First-principles data

When Sr2MgIn3Ga4 (P-4m2) is calculated with r2SCAN, the modulus of the magnesium nuclear quadrupole coupling e²Qq/h is 5.35 MHz and the highest Mg NQR frequency is 1.60 MHz.
When Na2CrF5 (C2/c) is calculated with HSE06, the highest Cr on-site moment magnitude within atom-centered spheres is 2.42 μB.
When TiP2S8Cl2 (P21/c) is calculated with r2SCAN+rVV10, the nearest-neighbour P–S distance is 1.98 Å, the smallest sulfur–sulfur separation d_min is 2.05 Å and the nearest-neighbour Ti–Cl distance is 2.23 Å.
We ran r2SCAN on Sc3IrZn8 (R3m) and found that its unscreened free-electron (Drude) plasma energy is 2.41 eV, its lowest unscreened intraband plasma energy over electric-field directions is 1.52 eV, its energy of the lowest plasmon mode is 13.97 eV, its solar absorptivity of the opaque material is 44 %, its VLT (10 nm film) is 26 % and its spectral extent of optical hyperbolicity is 0.00 eV.
When AcZn2AlSi (Imm2) is calculated with r2SCAN, the resistivity–mean free path product along the worst axis is 48.3 ×10⁻¹⁶ Ω m².
We ran r2SCAN on Re3As7 (Im-3m) and found that its plasma frequency is 1.69 eV, its rms band velocity at the Fermi level is 1.72 ×10⁵ m/s and its resistivity–mean free path product (ρλ) is 33.5 ×10⁻¹⁶ Ω m².
We ran r2SCAN on black dioptase (CuSiO3) (R-3) and found that its energy offset ΔE to the next same-spin valence band is 0.00 eV.
When Y2Rh5Zn2Sn (P4/mbm) is calculated with r2SCAN, the Fermi-level density of states g(E_F) in the presence of SOC is 0.52 per eV per atom.
We ran r2SCAN on Y3Ni5Si (Imma) and found that its real part ε_1 of the complex permittivity for 633 nm light is -3.7 and its imaginary dielectric function ε_2(633 nm) is 17.
We ran r2SCAN on Ti3Cu4 (I4/mmm) and found that its average interband dielectric loss factor ε″ over the 800–2500 nm band is 25.
When Ti3NbAl2C2 (P3m1) is calculated with r2SCAN, the volume is 14 Å³/atom.
When La6CoIrIn2 (I4/mmm) is calculated with r2SCAN, the reflectivity at 450 nm is 45 %, the reflectivity at 550 nm is 55 %, the reflectivity at 633 nm is 54 % and the reflectivity at 650 nm is 54 %.
We ran r2SCAN on K3ReClF6 (P4/mbm) and found that its energy above the convex hull is 22 meV atom⁻¹, its cohesive energy E_c is 4.17 eV per atom, its theoretical density is 3.75 g/cm^3 and its formation energy with SOC is -2.648 eV per atom.
We ran r2SCAN on Ba2Zn2F9 (Pnma) and found that its average net Bader charge per Ba atom is 1.76 e, its average net Bader charge per Zn atom is 1.62 e and its average net Bader charge per F atom is -0.75 e.
We ran r2SCAN on ZnInCrS4 (Imma) and found that its total magnetic moment per atom is 0.0 μB/atom.
We ran r2SCAN on LaZrTi (P4/nmm) and found that its lanthanum 5d occupation number per atom is 2.5, its E_F-referenced center of mass of the occupied La 5d partial DOS is -1.13 eV, its lanthanum 4f occupation number per atom is 0.1, its E_F-referenced center of mass of the occupied La 4f partial DOS is -0.62 eV, its zirconium 4d occupation number per atom is 3.1 and its E_F-referenced center of mass of the occupied Zr 4d partial DOS is -1.25 eV.